DFT results

r2SCAN run on a-InGaZnO4 obtained at a quenching rate of 270 K ps⁻¹, Zn atom (bonded to 4 O; 2.81 Å from the defect) at an O vacancy (charge +2; the missing O was bonded to 2 In and 1 Ga; nearest metals In at 2.6 Å, In at 2.6 Å, Zn at 2.8 Å, In at 2.9 Å and Ga at 3.1 Å) (remark: not checked against measurements; a learned potential made the glass; without the cell's charged background, about 0.2 eV higher per unit of positive charge; with the core hole its sign may differ) finished: initial-state zinc 1s core-electron binding energy minus its mean value in the film without defects = 0.33 eV, initial-state chemical shift of the Zn 1s XPS binding energy from the same atom's defect-free value = 0.27 eV